Computed values

When Cd8SeSTe6 (Pm) is calculated with HSE06 (remark: doubtful: it includes the strain energy of another functional's geometry), the Cd4STe3–Cd4SeTe3 mixing energy (R3m endmembers as reference) is -0.420 meV/atom.